Simulation summary

Q: What does transition-state theory on r2SCAN+rVV10 give for trihydrido(trimethylamine)aluminium adsorbed on a full inhibitor layer of butanethiol (bound by BuSH → C4H9S* + ½ H2; 5.6 per nm²) on TiN(100) (clean surface) (1.78 nm² cell, gas at 10 Pa) (remark: not checked against measurements; the reference layer relaxed to a lower form; with estimated vibrations)?
A: The log₁₀ of the equilibrium fractional surface coverage of the undissociated molecule at 250 °C, reactions excluded is -10.4.

Q: What does transition-state theory on r2SCAN+rVV10 give for tetrakis(dimethylamido)hafnium adsorbed on a full inhibitor layer of butanoic acid (bound by nPrCOOH + OH* → C4H7O2* + H2O; 5.0 per nm²), less one molecule per cell, on amorphous HfO2 with 6.7 OH per nm² (1.19 nm² cell, gas at 10 Pa) (remark: not checked against measurements; one patch of a glass that a learned potential made; with estimated vibrations)?
A: The log₁₀ of the equilibrium fractional surface coverage of the undissociated molecule at 250 °C, reactions excluded is -7.8.